trigonal AlGa2N2P in P3m1 by HSE06 => ΔEf -0.48 eV per atom
tetragonal W3ZrGe2 in I4mm by r2SCAN => ΔEf -0.03 eV per atom
hexagonal Ru3Pt3GeSi2 in P-62m by r2SCAN+SOC => ΔEf -0.30 eV per atom
orthorhombic AuPtAg10 in Fmmm by PBEsol => ΔEf -0.01 eV per atom